Computed values

We ran r²SCAN on Au2MnPd3 [#65] and found that its compression modulus is 158 GPa. We ran r²SCAN on Pd3Sr2Zn [#194] and found that its compression modulus is 76 GPa. We ran r²SCAN on Au3Ga4La2Mg [#115] and found that its lightness in the CIE L*a*b* color space is 78, its CIE a* is 1, its CIELAB yellow-blue coordinate b* is 3 and its CIELAB chroma C* is 3. When CuLa2O10Ti3 [#119] is calculated with HSE, the computed bandgap is 3.55 eV.